DFT results

tetragonal CaTiIrAl (P4/nmm), -1.5% biaxial strain in (110), no Poisson relaxation by DFT (r2SCAN) → average nearest-neighbour interatomic distance 2.729 Å, shortest Ti–X distance (X in the first shell) 2.703 Å, longest Ti–neighbour distance in the first coordination sphere 2.837 Å
tetragonal LuNb2Al4 (I4/mmm), +3% biaxial strain in (001), no Poisson relaxation by DFT (r2SCAN) → average nearest-neighbour interatomic distance 2.776 Å, shortest Lu–X distance (X in the first shell) 3.036 Å, longest Lu–neighbour distance in the first coordination sphere 3.770 Å
orthorhombic FeTi2Si2 (Immm), [001]–[010] shear strain: +3% by DFT (r2SCAN) → average nearest-neighbour interatomic distance 2.370 Å, shortest Si–X distance (X in the first shell) 2.234 Å, longest Si–neighbour distance in the first coordination sphere 2.689 Å
AgLi2InF6 (R3), on the lattice of NaLi2InF6 by DFT (r2SCAN) → average nearest-neighbour interatomic distance 1.976 Å, avg. NN distance at the Ag site (6 neighbors) 2.445 Å
brookite (titanium dioxide), [001]–[010] shear strain: +2.25% by DFT (r2SCAN) → average nearest-neighbour interatomic distance 1.889 Å, shortest Ti–X distance (X in the first shell) 1.871 Å, longest Ti–neighbour distance in the first coordination sphere 2.087 Å
tetragonal Mn2Nb5 (I4/mmm), at the lattice parameters of Ta2Nb5 by DFT (r2SCAN) → average nearest-neighbour interatomic distance 2.840 Å, avg. NN distance at the Mn site (8 neighbors) 2.833 Å
C2H12Ga2N2 (P21/c), +1.5% shear strain between [001] and [010] by HSE06+D3 → average nearest-neighbour interatomic distance 1.229 Å, shortest Ga–X distance (X in the first shell) 1.569 Å, longest Ga–neighbour distance in the first coordination sphere 1.584 Å
trigonal LaGeTe3 (P-31m), at the lattice parameters of LaSiTe3 by r2SCAN+D3(BJ) → average nearest-neighbour interatomic distance 2.692 Å, avg. NN distance at the Ge site (4 neighbors) 2.553 Å
tetragonal Cs2NaLaF6 (I4/m), at the lattice parameters of Rb2NaLaF6 by DFT (PBEsol) → average nearest-neighbour interatomic distance 2.412 Å, avg. NN distance at the Cs site (8 neighbors) 3.111 Å
hydrogen bromide phase III, +2.4% biaxial strain in (001), no Poisson relaxation by r2SCAN+D3(BJ) → average nearest-neighbour interatomic distance 1.448 Å, shortest Br–X distance (X in the first shell) 1.448 Å, longest Br–neighbour distance in the first coordination sphere 1.448 Å
orthorhombic Ti2PdCuGa4 (Amm2), at the lattice parameters of Ti2PdAuGa4 by DFT (r2SCAN) → average nearest-neighbour interatomic distance 2.593 Å, avg. NN distance at the Cu site (9 neighbors) 2.666 Å
orthorhombic ZrNbFe2P2 (Pmn2_1), [001]–[010] shear strain: +1.5% by DFT (r2SCAN) → average nearest-neighbour interatomic distance 2.368 Å, shortest Fe–X distance (X in the first shell) 2.222 Å, longest Fe–neighbour distance in the first coordination sphere 2.485 Å
tetragonal Ni8Zn (I4/mmm), uniaxial strain ∥ [110]: +2%, transverse dimensions constant by DFT (PBEsol) → average nearest-neighbour interatomic distance 2.448 Å, shortest Ni–X distance (X in the first shell) 2.429 Å, longest Ni–neighbour distance in the first coordination sphere 2.528 Å
MgI2, sheet by DFT (r2SCAN) → average nearest-neighbour interatomic distance 2.932 Å, distance between the outermost atomic planes 3.328 Å, unit-cell edge length a 4.181 Å, avg. NN distance at the Mg site (6 neighbors) 2.932 Å
orthorhombic CuSiO3 (copper metasilicate) (Pmma), -2.4% biaxial strain in (001), no Poisson relaxation by r2SCAN+D3(BJ) (remark: not the ground state) → average nearest-neighbour interatomic distance 1.677 Å, shortest Si–X distance (X in the first shell) 1.611 Å, longest Si–neighbour distance in the first coordination sphere 1.651 Å
MnCu3Zn4 (P4/mmm), +1.5% biaxial strain in the (100) plane, other dimensions held by DFT (PBEsol) → average nearest-neighbour interatomic distance 2.583 Å, shortest Zn–X distance (X in the first shell) 2.577 Å, longest Zn–neighbour distance in the first coordination sphere 2.739 Å
MnAl6 (Cmcm), +1.2% shear strain between [001] and [100] by DFT (r2SCAN) → average nearest-neighbour interatomic distance 2.478 Å, shortest Mn–X distance (X in the first shell) 2.414 Å, longest Mn–neighbour distance in the first coordination sphere 2.612 Å
monoclinic LiVBr4 (P2/m), two-up, one-down spin sequence by rVV10 → average nearest-neighbour interatomic distance 2.583 Å
GdCuSi (P63/mmc), -4.5% biaxial strain in the (10-10) plane, other dimensions held by DFT (PBEsol) → average nearest-neighbour interatomic distance 2.507 Å, shortest Cu–X distance (X in the first shell) 2.305 Å, longest Cu–neighbour distance in the first coordination sphere 2.357 Å
GaNF (C2/m) by rVV10 (remark: doubtful) → average nearest-neighbour interatomic distance 1.784 Å, lattice constant b 4.973 Å, lattice parameter c 9.058 Å, conventional-cell β 104.1 degrees
tetragonal Mn8Sn (I4/mmm), uniaxial strain ∥ [001]: +2%, transverse dimensions constant by DFT (r2SCAN) → average nearest-neighbour interatomic distance 2.321 Å, shortest Mn–X distance (X in the first shell) 2.274 Å, longest Mn–neighbour distance in the first coordination sphere 2.846 Å
MnFe6Ge (P-6m2), +3.6% uniaxial strain along [11-20], other dimensions held by DFT (r2SCAN) → average nearest-neighbour interatomic distance 2.517 Å, shortest Mn–X distance (X in the first shell) 2.587 Å, longest Mn–neighbour distance in the first coordination sphere 2.946 Å
Ag4Zn2SnSiO8 (P1), -2.4% biaxial strain in the (100) plane, other dimensions held by hybrid DFT (HSE06) → average nearest-neighbour interatomic distance 1.933 Å, shortest Sn–X distance (X in the first shell) 1.932 Å, longest Sn–neighbour distance in the first coordination sphere 1.943 Å
cubic Fe3Pt (Pm-3n), magnetic moments in a 120° arrangement by DFT (PBEsol) → average nearest-neighbour interatomic distance 2.397 Å